Formula, Symmetry, Case, Theory, Remark, Result
AlTa4B10, "P6/mmm, hexagonal", "Nb_Ta center (site 1 of 2), 8.33% Nb", hybrid DFT (HSE06), -, DOS near EF (about ±0.4 eV) 0.212 states/eV per atom
CdMgS2, "Pna2_1, orthorhombic", "(010)-oriented surface, 4.1 Å film", hybrid DFT (HSE06), -, electron affinity 3.15 eV
CoTl2GeO6, R3, "Pb substituting for Tl (site 2 of 2), 1 in 8", DFT (PBEsol), doubtful: two programs disagree under PBEsol, DOS near EF (about ±0.4 eV) 0.367 states/eV per atom; spin polarization near EF -79.07 %; total spin moment per cell 13.05 Bohr magnetons
TiSnTaSe6, P3m1, "In substituting for Sn, 1 in 4", rVV10, -, DOS near EF (about ±0.4 eV) 0.450 states/eV per atom
GaRh4Sc3, "R-3m, rhombohedral", -, TASK, -, DOS near EF (about ±0.4 eV) 0.303 states/eV per atom
SnMg2SiAs4, "I-4, tetragonal", "(100)-oriented surface, 9.0 Å film", HISS, -, ionization potential 5.33 eV
Au2MgF8, "C2/m, monoclinic", -, PET-MAD-S 1.6+D3(BJ) (machine-learned potential), -, lowest zone-centre optic mode frequency (negative when imaginary) 20.90 cm⁻¹
W3V2Ta, "P4/mmm, tetragonal", "Mo_W center (next to 8 V and 6 W), 1 in 12", AM05, -, DOS near EF (about ±0.4 eV) 0.830 states/eV per atom